First-principles data

Boltzmann equation in r2SCAN+U run on NiGeO2 (P1) finished: κC/(κP + κC) at room temperature (r2SCAN+U phonon BTE) = 12.83 %, r2SCAN+U BTE mode-averaged phonon linewidth normalized by frequency at room temperature = 5.10 %
Boltzmann equation in r2SCAN+U run on orthorhombic Gd3O16V4Y (C222) finished: κC/(κP + κC) at room temperature (r2SCAN+U phonon BTE) = 8.87 %, r2SCAN+U BTE mode-averaged phonon linewidth normalized by frequency at room temperature = 2.19 %
Boltzmann equation in r2SCAN+U run on α-Cu3O8V2 (P-1) finished: κC/(κP + κC) at room temperature (r2SCAN+U phonon BTE) = 15.00 %, r2SCAN+U average phonon linewidth-to-frequency ratio at room temperature = 3.9 %
Boltzmann equation in r2SCAN+U+rVV10 run on tetragonal CrO5P (P4/n) finished: κC/(κP + κC) at room temperature (r2SCAN+U phonon BTE) = 2.39 %, average phonon linewidth-to-frequency ratio at room temperature from r2SCAN+U+vdW = 1.1 %
Boltzmann equation in r2SCAN+U run on GaCrTeO6 (P42nm) finished: κC/(κP + κC) at room temperature (r2SCAN+U phonon BTE) = 1.14 %, r2SCAN+U average phonon linewidth-to-frequency ratio at room temperature = 0.8 %
Boltzmann equation in r2SCAN+U run on Co2As2O5 (P-1) finished: κC/(κP + κC) at room temperature (r2SCAN+U phonon BTE) = 18.31 %, r2SCAN+U BTE mode-averaged phonon linewidth normalized by frequency at room temperature = 3.14 %
Boltzmann equation in r2SCAN+U run on monoclinic Li4Ni3O16Sb2Ti3 (Cm) finished: κC/(κP + κC) at room temperature (r2SCAN+U phonon BTE) = 14.23 %, r2SCAN+U BTE mode-averaged phonon linewidth normalized by frequency at room temperature = 3.17 %
Boltzmann equation in r2SCAN+U run on Gd3Cu4P4O2 (I4/mmm) finished: κC/(κP + κC) at room temperature (r2SCAN+U phonon BTE) = 3.32 %, r2SCAN+U BTE mode-averaged phonon linewidth normalized by frequency at room temperature = 2.62 %
Boltzmann equation in r2SCAN+U run on beta-Fe2O3 finished: κC/(κP + κC) at room temperature (r2SCAN+U phonon BTE) = 12.99 %, r2SCAN+U average phonon linewidth-to-frequency ratio at room temperature = 2.2 %
Boltzmann equation in r2SCAN+U run on Ni-diopside (CaNiO6Si2) finished: κC/(κP + κC) at room temperature (r2SCAN+U phonon BTE) = 7.00 %, r2SCAN+U BTE mode-averaged phonon linewidth normalized by frequency at room temperature = 1.30 %
Boltzmann equation in r2SCAN+U run on monoclinic FeMgMo3O14V (P21) finished: κC/(κP + κC) at room temperature (r2SCAN+U phonon BTE) = 52.94 %, r2SCAN+U BTE mode-averaged phonon linewidth normalized by frequency at room temperature = 5.25 %
Boltzmann equation in r2SCAN+U+rVV10 run on Sr2VCl6 (C2/m) finished: κC/(κP + κC) at room temperature (r2SCAN+U phonon BTE) = 5.00 %, lattice thermal conductivity anisotropy ratio κ_max/κ_min at room temperature (dispersion-corrected r2SCAN+U) = 2.6, average phonon linewidth-to-frequency ratio at room temperature from r2SCAN+U+vdW = 2.1 %